Measurements on SnSe (Pnma) find a band gap of 0.92 eV (single crystal, grown by chemical vapour transport).
Q: What does PBEsol give for alpha-SnSe (Pnma)?
A: The theoretical VBM–CBM gap is 0.38 eV.